compound, space group, system, method, remark, defect formation energy [eV]
potassium tantalum oxide KTaO₃, C2/c, "neutral Ta vacancy defect (4-fold site), 40-atom cell, from the pure elements", LDA, doubtful: it includes the strain energy of another functional's geometry, 12.13
gold thallium antimonide AuTlSb, Pna2₁, "neutral Tl vacancy defect (site 2 of 2), 24-atom cell, from the pure elements", r²SCAN, -, 0.68
Sc-Hf-Zr-Ti compound Sc₂HfZr₄Ti, P4/mmm, "neutral Sc vacancy defect (next to 4 Hf and 8 Zr), 32-atom cell, from the pure elements", PBEsol, -, 2.22
yttrium iron palladium silicide YFePdSi₂, I4̄m2, "neutral native Fe interstitial, 25-atom cell, from the pure elements", TM, doubtful: it includes the strain energy of another functional's geometry, 2.71
cesium sodium titanium fluoride Cs₂NaTiF₆, Fm3̄m, "neutral native Ti interstitial, 30-atom cell, from the pure elements", rMS-RPBEl, doubtful: it includes the strain energy of another functional's geometry, 4.82
Mn-Au-Ag compound MnAu₁₂Ag₃, P4/mmm, "neutral Mn antisite on the Au site (site 3 of 5), 32-atom cell, from the pure elements", OFR2, doubtful: it includes the strain energy of another functional's geometry, -0.04
Mn-Ir-Co compound Mn₆IrCo, P6̄m2, "neutral Mn vacancy defect (site 2 of 2), 24-atom cell, from the pure elements", PET-OMat-S (machine-learned potential), -, 2.54
AsTe₂, P2₁, "neutral Te vacancy defect (site 1 of 4), 36-atom cell, As-rich", r2SCAN+D3(BJ), -, 1.17
InCr3VTe8, R3m, "neutral Te vacancy (next to 2 Cr, 1 In and 1 V), 26-atom cell, from the pure elements", PET-OMat-S (machine-learned potential), -, 1.37
CuSO₃, C2/m, "neutral native Cu interstitial, 30-atom cell, from the pure elements", SCAN+rVV10, doubtful: it includes the strain energy of another functional's geometry, 1.01
Sc-Ir-Ag compound Sc₄Ir₃Ag, P4/mmm, "neutral Ag vacancy defect, 32-atom cell, from the pure elements", PET-MAD-S 1.6 (machine-learned potential), -, 1.31
Pt-Au-In compound Pt₆AuIn, P4/mmm, "neutral Pt antisite on the Au site, 32-atom cell, from the pure elements", PBEsol, -, -0.28
Ge₄SSeTe₂, R3m, "neutral Se vacancy defect, 32-atom cell, from the pure elements", SevenNet-l3i5 (machine-learned potential), -, 1.14
SrIn6Ga2, P4/mmm, "neutral In-on-Sr antisite, 36-atom cell, from the pure elements", r2SCAN+D3(BJ), doubtful: it includes the strain energy of another functional's geometry, 2.45
cesium scandium cadmium bromide CsScCdBr₆, P312, "neutral Br vacancy defect, 27-atom cell, from the pure elements", PET-OMat-S+D3(BJ) (machine-learned potential), -, 2.87
yttrium gold silicide YAu₂Si₂, I4/mmm, "neutral Y vacancy defect, 25-atom cell, from the pure elements", r²SCAN, -, 3.73